First-principles data

* ZrTi2MoN2 in #10, O_{N} defect (next to 4 Ti and 2 Zr), 1 in 8: DFT-PBEsol substitution energy -1.49 eV
* TiTaCr4 in F-43m, Mn substituting for Ti, 1 in 4: AM05 N(E) within ~0.4 eV of E_F 0.836 states/eV per atom, spin polarization near E_F 13.07 %, net spin magnetic moment per cell 3.932 μB, largest single-site spin moment (m_max) 2.901 μB
* LiSnBr3 in R3c, (11-20) surface, 14.4 Å film: DFT-PBEsol surface energy γ 0.18 J m⁻²
* Au3Ag6In2 in #12, (100) surface plane, 8.7 Å film: HSE12s (remark: doubtful) N(E) within ~0.2 eV of E_F 0.220 states/eV per atom
* Bi in P63/mmc: PBEsol+D3(BJ) (remark: doubtful: the k-mesh, or the interpolation on it, may be too coarse) N(E) within ~0.2 eV of E_F 0.406 states/eV per atom, average v_F 2.906 10⁵ m/s
* Hf2Pt9Ga in #123, neutral V_{Pt} defect (site 2 of 4), 24-atom cell, from the pure elements: r2SCAN+SOC (remark: doubtful: it includes the strain energy of another functional's geometry) ΔE_f 2.04 eV
* Cs2TaF2Br4 in #12, (110) surface plane, 18.3 Å film: WC work function φ 3.45 eV
* LaCuO3 in Ama2, (010) surface, 6.3 Å film: DFT-PBEsol conduction band minimum below the vacuum level 4.08 eV